* zirconia (210) (Pca2$_{1}$)/gallium nitride (11$\bar{2}$0) (P6$_{3}$mc) heterointerface: r²SCAN+rVV10 with HSE06 band edges valence band step from GaN to ZrO$_{2}$ -1.47 eV, conduction band step from GaN to ZrO$_{2}$ 0.829 eV; vs expt.: the interface of GaN with ZrO2: valence band offset = 1 eV (GaN's edge is the higher, film, ZrO2 by atomic layer deposition, XPS), conduction band offset = 1.2 eV (ZrO2's edge is the higher, film, ZrO2 by atomic layer deposition, XPS)
* SiGe (110) (F$\bar{4}$3m)/cadmium selenide (110) (F$\bar{4}$3m) heterointerface: r²SCAN+rVV10 with HSE06 band edges valence band step from CdSe to SiGe 1.77 eV, conduction band step from CdSe to SiGe 1.39 eV